Task: estimate the DFT-r2SCAN result for Ag1 Sc5 Zr4 in P4/mmm, no. 123.
Answer: average Bader volume of Sc 14.6 Å³, average Bader volume of Zr 32.4 Å³ and average Bader volume of Ag 27.6 Å³

Q: What does DFT-r2SCAN give for CaSn(SO4)3 in R3c?
A: The formation energy per atom is -1.79 eV per atom.

Task: estimate the r²SCAN+rVV10 result for Cl6 In1 Sc1 in C2, no. 5.
Answer: minimum Sc–Cl interatomic distance 2.49 angstrom and minimum In–Cl interatomic distance 2.53 angstrom

Q: What does DFT-r2SCAN give for C1 Ge2 La2 Sc2 in I4/mmm, no. 139?
A: The elastic tensor component C11 is 181 GPa, the elastic tensor component C12 is 43.0 GPa, the elastic tensor component C13 is 27.1 GPa, the elastic tensor component C33 is 126 GPa, the elastic tensor component C44 is 35.4 GPa and the elastic tensor component C66 is 78.6 GPa.